C3GeSi4 (P-43m); BEEF-vdW; mean density of states in a window of roughly ±0.2 eV centred on E_F 0.140 states/eV per atom